Computed values

Ti<sub>3</sub>Te<sub>4</sub> (titanium telluride) (C2/m), pressure: 4.5 GPa | DFT (r2SCAN) | electronic DOS in a window of about ±0.2 eV centered on the Fermi energy: 0.701 states/eV per atom
Fe<sub>6</sub>InSb (iron indium antimonide) (P4/mmm), (001) in-plane biaxial strain of +3.6%, no out-of-plane cell relaxation | DFT (r2SCAN) | magnetic moment per atom: 2.08 Bohr magnetons per atom
Ca<sub>3</sub>AsClBr<sub>2</sub> (P4/mmm) | DFT (r2SCAN) | G<sub>H</sub>: 26.33 GPa | polycrystalline Young's modulus (Hill): 64.52 GPa | elastic tensor component C<sub>11</sub>: 94.06 GPa | elastic tensor component C<sub>12</sub>: 13.65 GPa | elastic tensor component C<sub>13</sub>: 11.92 GPa
ordered Hf<sub>0.75</sub>Ti<sub>0.25</sub>TaSi (Amm2) | DFT (LDA) | computed E<sub>g</sub>: 0.00 eV